{"compound": "gas-phase reaction [Zr(NEtMe)4]2 → 2 Zr(NEtMe)4", "method": "r2SCAN-D4//PBE0-D3(BJ)", "remark": "not checked against measurements", "dissociation enthalpy at 298 K [kJ/mol]": 47.8}
{"compound": "CHCHC adsorbed on Co(0001)", "method": "rev-vdW-DF2", "shortest bond from adsorbate C to surface Co [Å]": 1.85, "longest C-C bond length within the adsorbate [Å]": 1.44, "longest C-H bond length within the adsorbate [Å]": 1.11}
{"compound": "reactant complex of the gas-phase oxidative addition Pt(CH3)2(cod) + HCl → PtH(CH3)2(cod)Cl", "system": "singlet; cod: 1,5-cyclooctadiene", "method": "r2SCAN-D4//ωB97X-D3(BJ)", "remark": "not checked against measurements", "enthalpy at 298 K relative to the separated reactants [kJ/mol]": -33.4}
{"compound": "Cu", "space_group": "Fm3̄m, no. 225", "system": "Hf on Cu's site at the extrinsic stacking fault on (111)", "method": "r²SCAN", "Bader charge of Hf (on the site nearest the fault plane) [e]": 1.55, "distance from Hf to its nearest atom (on the site nearest the fault plane) [Å]": 2.608, "Bader charge of Hf (far from the fault) [e]": 1.55, "distance from Hf to its nearest atom (far from the fault) [Å]": 2.607, "relaxation volume (far from the fault) [Å³]": 10.8}